DFT results

Crystal  Functional  Remark  Result
Zr-Hf-O-N glass (cation ratio Zr:Hf = 85:15, N/(N+O) = 0.09)  r2SCAN with HSE06's shift  a learned potential made the glass  calculated optical band gap (Tauc) 4.07 eV; index of refraction at 633 nm 2.262
Co–Fe–Hf–B glass (38 at.% Co, 31 at.% Fe, 14 at.% Hf and 17 at.% B)  r2SCAN  a learned potential made the glass  ρ 9.487 g/cm3; average CN 12.1; average distance between bonded atoms 2.541 angstrom; per-atom formation energy -0.0658 eV/atom
SnAlSiZrOx glass (Sn:Al:Si:Zr = 64:22:9:5)  r2SCAN with HSE06's shift  a learned potential made the glass  calculated optical band gap (Tauc) 3.02 eV; index of refraction at 633 nm 1.965
Sb–Se–S glass (6 at.% Sb, 73 at.% Se and 21 at.% S)  r2SCAN  a learned potential made the glass  DC dielectric constant 8.27
Ge–As–Te–Se glass (32 at.% Ge, 11 at.% As, 24 at.% Te and 33 at.% Se)  r2SCAN  a learned potential made the glass  DC dielectric constant 17.1
Hf-Zr-Si-O-N glass (cation ratio Hf:Zr:Si = 55:25:20, N/(N+O) = 0.28)  r2SCAN with HSE06's shift  a learned potential made the glass  calculated optical band gap (Tauc) 4.00 eV; index of refraction at 633 nm 2.217
HfZrAlTaOx glass (Hf:Zr:Al:Ta = 31:31:21:17)  r2SCAN+rVV10  a learned potential made the glass  ρ 6.975 g/cm3; Young modulus 132 GPa; average number of nearest neighbors per cation 6.03; average distance between bonded atoms 2.051 angstrom; per-atom formation energy -3.47 eV/atom
AsSe glass (atomic ratio As:Se = 40:60)  HSE06  a learned potential made the glass  calculated E_gap (excl. tail states) 2.14 eV
Ga–Ge–Se glass (12 at.% Ga, 18 at.% Ge and 70 at.% Se)  r2SCAN+D3  a learned potential made the glass  ΔE_form -0.260 eV/atom
Ga–Ge–Te–Se glass (17 at.% Ga, 10 at.% Ge, 43 at.% Te and 30 at.% Se)  r2SCAN  a learned potential made the glass  DC dielectric constant 16.0
hafnium silicon oxide glass (Si/(Hf+Si) = 0.34)  r2SCAN  a learned potential made the glass  DC dielectric constant 12.0
amorphous As59Se33.2Te7.8  a learned potential  -  ρ 4.490 g/cm3; atomic number density ρ_0 33.64 atoms/nm³; mean coordination number (MCN) 2.607
amorphous N55Si45 at 2.624 g/cm³  r2SCAN  a learned potential made the glass  DC dielectric constant 8.12
SiGeNbOx glass (Si:Ge:Nb = 63:26:11)  r2SCAN+rVV10  a learned potential made the glass  ρ 2.837 g/cm3; Young modulus 56.9 GPa; average number of nearest neighbors per cation 4.12; average distance between bonded atoms 1.690 angstrom; per-atom formation energy -2.63 eV/atom
Ga–Sb–Te–Se glass (17 at.% Ga, 37 at.% Sb, 40 at.% Te and 6 at.% Se)  r2SCAN with HSE06's shift  a learned potential made the glass  index of refraction at 1550 nm 4.492
amorphous Sn65In26Al9 oxide  r2SCAN  a learned potential made the glass  DC dielectric constant 14.4